At the DFT-r2SCAN level, a two-dimensional structure of S2W (isotropic in-plane strain of +1%) shows an E_vac − E_CBM of 4.2 eV.
According to PW91, a sheet of WMoSe4 (-1% biaxial strain in its plane) has an E_vac − E_CBM of 3.7 eV.
At the DFT (LDA) level, a sheet of Bi3SbTe6 (+1% biaxial strain in its plane) shows an E_vac − E_CBM of 4.6 eV.
At the DFT-r2SCAN level, a two-dimensional structure of ordered GeSe0.5S0.5 shows an E_vac − E_CBM of 3.1 eV.
At the DFT-PBEsol level, a two-dimensional structure of ordered Hf0.5Zr0.5Se2 (-1.5% uniaxial strain along the shortest lattice vector) shows an E_vac − E_CBM of 5.2 eV.
According to HSE06@PBE, a two-dimensional structure of ordered MoS1.5Se0.5 (remark: doubtful) has an E_vac − E_CBM of 4.0 eV.
At the rSCAN level, a two-dimensional structure of CrPSe4 shows an E_vac − E_CBM of 5.1 eV.
According to rSCAN, a two-dimensional structure of PtS2 (isotropic in-plane strain of +4.8%) has an E_vac − E_CBM of 5.0 eV.
According to DFT-r2SCAN, a two-dimensional structure of ordered In0.5Ga0.5S0.5Se0.5 (isotropic in-plane strain of +1%) (remark: doubtful) has an E_vac − E_CBM of 4.5 eV.
According to DFT-r2SCAN, a two-dimensional structure of In6SSe5 has an E_vac − E_CBM of 4.3 eV.
According to DFT-PBE, a two-dimensional structure of InSbTe3 (isotropic in-plane strain of -1.5%) (remark: doubtful) has an E_vac − E_CBM of 4.5 eV.
According to DFT-r2SCAN, a sheet of WSeTe (remark: doubtful) has an E_vac − E_CBM of 4.1 eV.
At the PBE+rVV10L level, a two-dimensional structure of BiSbSeTe2 (remark: doubtful) shows an E_vac − E_CBM of 4.5 eV.
According to optB88-vdW, a two-dimensional structure of ordered WS1.5Se0.5 (uniaxial ΔL/L0 = +0.5% along the in-plane direction orthogonal to a shortest lattice vector) (remark: doubtful) has an E_vac − E_CBM of 3.7 eV.
According to DFT-PBEsol, a sheet of PbCl2 has an E_vac − E_CBM of 4.3 eV.
At the vdW-DF level, a two-dimensional structure of Bi2Te3 shows an E_vac − E_CBM of 4.5 eV.
According to DFT-PBEsol, a sheet of Si2AsP (-2% biaxial strain in its plane) has an E_vac − E_CBM of 3.8 eV.
According to DFT-HSE06, a sheet of GeSb2Te4 (+2% biaxial strain in its plane) (remark: doubtful) has an E_vac − E_CBM of 4.5 eV.
At the PW91 level, a two-dimensional structure of AlGa2In3Se6 (isotropic in-plane strain of +2.4%) (remark: doubtful) shows an E_vac − E_CBM of 4.4 eV.
According to WC, a sheet of SnGeO2 (-1.2% uniaxial strain along a shortest lattice vector) has an E_vac − E_CBM of 2.5 eV.
At the HSE03 level, a sheet of AsSbSeTe2 shows an E_vac − E_CBM of 4.0 eV.
At the PBE0@PBE level, a two-dimensional structure of ordered Hf0.5Zr0.5S2 (uniaxial ΔL/L0 = +2% along the in-plane direction orthogonal to a shortest lattice vector) shows an E_vac − E_CBM of 4.5 eV.
At the DFT-PBEsol level, a two-dimensional structure of FRb (constrained to the CsF lattice) shows an E_vac − E_CBM of 0.9 eV.
According to AM05, a two-dimensional structure of B2NP (isotropic in-plane strain of +3%) has an E_vac − E_CBM of 3.4 eV.